Task: estimate the dielectric-dependent r2SCAN hybrid on r2SCAN geometries result for 90° Shockley partials in cubic silicon carbide (SiC) [F-43m] (Burgers vector 1/6⟨112⟩, line along ⟨110⟩, glide plane (111), core structure: glide set, with the double-period reconstruction, dipole array with cores 15 Å apart) (remark: not checked against measurements).
Answer: total energy per unit length of dislocation line, E<sub>core</sub> + E<sub>el</sub> + E<sub>SF</sub>, C/Si core average 1.373 eV/Å